Calculated properties

B3LYP-D4/C-PCM with no outer waters gives the [Au(C₃H₂O₄)₂]⁻ anion in water (square planar, singlet, ligand bound by 4 carboxyl O; ligand, in any protonation state: malonate) a bond distance between the gold centre and the carboxyl O donor atom of 2.000 Å.